First-principles data

surface reaction CH3F_ads → CH3_ads + F_ads on single-crystal Rh(100) by harmonic transition-state theory on RPBE//rev-vdW-DF2 (remark: a lower path, on which other bonds change too, may exist) => log10 kb (s⁻¹ per site, unit coverages) at 300 °C -3.2, log10 of the fraction of gas-phase collisions with the surface that lead to reaction at 300 °C -16.0